DFT results

When TbScSe2 [C2/m] is calculated with r²SCAN (remark: 4f moments left out), the net magnetic moment μ is 0.00 μB per atom.
When orthorhombic Rb₃AgAu₃ [Imm2, #44] is calculated with r²SCAN+rVV10, the density is 6.88 g/cm³, the energy relative to competing phases is 67 meV per atom, the energy of cohesion is 2.58 eV atom⁻¹ and the electronic density of states at the Fermi level N(EF) is 0.17 per eV per atom.
We ran r²SCAN on the (01-18) surface of V2CrMnSi [R3m] (remark: may be polar) and found that its E_surf is 2.39 J m⁻².
When NaCl-type PaC(100) surface is calculated with r²SCAN, the WF is 2.03 eV.
We ran r²SCAN+rVV10 on orthorhombic PtGeIrAsS₂ [Pca2₁, #29] and found that its modulus of rigidity (G) is 105 GPa and its modulus of elasticity is 261 GPa.
We ran r²SCAN+rVV10 on triclinic C₁₀H₁₇(110) surface [P1̄, #2] and found that its E_surf is 0.10 J m⁻².
When orthorhombic In(TeO₃)Br [Pmn2₁, #31] is calculated with r²SCAN, the calculated bandgap energy is 4.08 eV.
We ran HSE06 on CaTa3ON5 [P31] and found that its high-frequency dielectric constant ε∞ is 7.92, its lowest zone-centre optical mode frequency is 61 cm⁻¹ and its highest Γ-point phonon frequency including LO–TO splitting is 927 cm⁻¹.
When MgSnP2 [P41212] is calculated with r²SCAN, the modulus of rigidity (G) is 20 GPa and the modulus of elasticity is 54 GPa.
When chalcopyrite CdSiSb₂ is calculated with DD-RSH-CAM with spin-orbit coupling, the calculated energy by which the lowest direct gap exceeds the band gap with the DD-RSH-CAM functional is 0.00 eV.
We ran DD-RSH-CAM on monoclinic NaVCl₆ [C2/c, #15] and found that its calculated energy by which the lowest direct gap exceeds the band gap with the DD-RSH-CAM functional is 0.00 eV.
We ran Boltzmann equation in r²SCAN on orthorhombic CaScB₃O₇ [Cmm2, #35] (temperature: 300) and found that its average lattice thermal conductivity at room temperature from the Boltzmann transport equation with r2SCAN is 11.25 W/mK, its κ_lat along the lowest-conductivity axis (T = 300 K, r²SCAN) is 10.3 W/mK, its ratio of largest to smallest principal lattice thermal conductivity at room temperature from the phonon Boltzmann equation at the r²SCAN level is 1.22, its r2SCAN BTE mode-averaged phonon linewidth normalized by frequency at room temperature is 1.13 % and its fractional contribution of intermode tunnelling to κph at room temperature from the phonon Boltzmann equation in r2SCAN is 6.28 %.
When orthorhombic NaBi₄Mg₂O₄F₉ [Cmc2₁, #36] is calculated with HSEsol, the cell volume per atom is 12.8 Å^3/atom.
We ran r²SCAN on tetragonal Fe₅SiB₂(112) surface [I4/mcm, #140] and found that its E_surf is 2.39 J m⁻².
When tetragonal ordered Hg₀.₅Zn₀.₅Te [I4̄2d, #122] is calculated with r²SCAN's bands fitted to HSE06's (with spin-orbit coupling), the Eg of the adopted band structure in HSE06 with spin-orbit interaction is 0.70 eV.
When orthorhombic LaGaO₃ (wavelength: 193, thickness: 2000, diameter: 80, bias: 5, gap: HSE06, bands: semilocal, shift: 0.55) is calculated with AMSET (on r²SCAN's bands) (remark: with an input set by hand), the electron drift mobility in the photodiode is 69.3 cm² V⁻¹ s⁻¹ and the hole drift mobility in the photodiode is 6.7 cm² V⁻¹ s⁻¹.